Computed values

Calculations on La2Mg15Ag2 (space group R-3m) with DFT-r2SCAN yield a mean net atomic charge of La from Bader analysis of 1.18 e and a mean net atomic charge of Ag from Bader analysis of -1.64 e.
Calculations on ZnGaPS (space group #160) with DFT-r2SCAN yield a CBM effective mass of 0.36 m0.
With DFT-r2SCAN, we obtain for Mg2Rh5AuB2 (space group #127) a D(E_F) of 0.40 per eV per atom.
With DFT-r2SCAN, we obtain for Li2CdSiO4 (space group Pnma) an effective hole mass along the crystallographic c axis of 2.2 m0, a m_h* along b of 5.8 m0 and an a-axis hole mass m_h,a of 9.9 m0.